First-principles data

compound, space group, case, method, remark, result
Cd₃SeTe₂, Imm2, +1.5% biaxial strain parallel to (010), bond-order (force field), -, E(ε) − E(0) 3.252 meV atom⁻¹; avg. in-plane stress (+ = tension) 1.086 GPa
8H-SiC, P63mc, "+1.6% biaxial strain in the (0001) plane, other dimensions held", MACE-MPA-0 (machine-learned potential), -, E(ε) − E(0) 9.697 meV atom⁻¹; avg. in-plane stress (+ = tension) 8.930 GPa
Pb₂ZrNbO₆, P4/mmm, [100] axis strained uniaxially by +2.4%, PET-OMAD-S (machine-learned potential), -, E(ε) − E(0) 3.231 meV atom⁻¹; axial stress under uniaxial loading (tensile positive) 3.181 GPa
CrN, I4/mmm, +0.5% biaxial strain in the (001) plane, SevenNet-l3i5 (machine-learned potential), -, E(ε) − E(0) 0.133 meV atom⁻¹; avg. in-plane stress (+ = tension) 0.427 GPa
Sr₂HfTiO₆, Pmm2, "ε_biax = +3% in the (100) plane, all other strains zero", PBEsol, doubtful, E(ε) − E(0) 22.53 meV atom⁻¹
zinc-blende SiGe, F-43m, +1% biaxial strain in the (001) plane, PBEsol, -, E(ε) − E(0) 1.939 meV atom⁻¹; avg. in-plane stress (+ = tension) 1.490 GPa
Na2CO3, C2/m, "+3.6% biaxial strain in the (100) plane, other dimensions held", revPBE+D3(BJ), -, E(ε) − E(0) 10.99 meV atom⁻¹; avg. in-plane stress (+ = tension) 3.893 GPa
wolframite-type scandium tantalate, -, -1.5% biaxial strain parallel to (001), BLYP, -, E(ε) − E(0) 4.933 meV atom⁻¹; avg. in-plane stress (+ = tension) -4.452 GPa
Co9Ag2Cu, Pm, +4.5% shear strain between [100] and [010], EAM (force field), -, E(ε) − E(0) 4.466 meV atom⁻¹; τ 2.566 GPa
Sb2Te3, R-3m, +2% biaxial strain in the (0001) plane, PBEsol+D3, -, E(ε) − E(0) 5.411 meV atom⁻¹; avg. in-plane stress (+ = tension) 1.467 GPa
cubic barium stannate, -, +1.2% biaxial strain parallel to (110), PET-OMAD-S (machine-learned potential), -, E(ε) − E(0) 3.659 meV atom⁻¹; avg. in-plane stress (+ = tension) 3.407 GPa
ordered W₀.₇₅Mo₀.₂₅S₂, Imm2, +2.25% biaxial strain parallel to (010), PET-OMAD-S+D3(BJ) (machine-learned potential), -, E(ε) − E(0) 15.80 meV atom⁻¹; avg. in-plane stress (+ = tension) 6.576 GPa
GaAl₅P₃As₃, P3m1, +2% biaxial strain parallel to (0001), GFN1-xTB (tight binding), -, E(ε) − E(0) 7.318 meV atom⁻¹; avg. in-plane stress (+ = tension) 2.598 GPa
MnTi₂O₄, Fd-3m, [110] axis strained uniaxially by +0.5%, CHGNet 0.3.0 (machine-learned potential), -, E(ε) − E(0) 0.007 meV atom⁻¹; axial stress under uniaxial loading (tensile positive) 0.094 GPa
KLaTi2O6, P4/mmm, -3% biaxial strain in the (100) plane, LDA, -, E(ε) − E(0) 31.60 meV atom⁻¹; avg. in-plane stress (+ = tension) -15.31 GPa
IrMoO₅, Amm2, +1.6% biaxial strain parallel to (001), PET-OMat-S (machine-learned potential), -, E(ε) − E(0) 9.983 meV atom⁻¹; avg. in-plane stress (+ = tension) 7.256 GPa